At the vdW-DF2 level, magnesium zinc telluride (Mg4ZnTe5) in No. 160 shows a volume of 35.1 Å³ per atom.

At the r2SCAN level, F2 Se1 Te1 Y2 in No. 12 ((010)-plane biaxial strain: +1%, cell clamped out of plane) (remark: without LO-TO splitting) shows a highest zone-center phonon frequency of 423 cm⁻¹.

According to r2SCAN, intermetallic Hf3ZrAl2 in No. 164 has a formation energy of -0.33 eV per atom.

At the SOGGA level, CdHg4Se3Te2 in Imm2 (+0.8% biaxial strain in the (001) plane) (remark: without LO-TO splitting) shows a highest zone-center phonon frequency of 172 cm⁻¹.

At the HSE06 level, scandium manganese gold carbide (Sc2MnAuC) in No. 123 (remark: not the ground state) shows a volume of 16.5 Å³ per atom.

At the r2SCAN level, HfZr3Pt2 in P4mm shows a formation energy of -0.79 eV per atom.

At the SCAN+rVV10 level, C1 N4 Ti2 in No. 164 shows a mean electron effective mass of 1.11 electron masses.

At the PBEsol level, Ba6Sr2MgCa3 in Imm2 shows a bulk modulus of 12 GPa.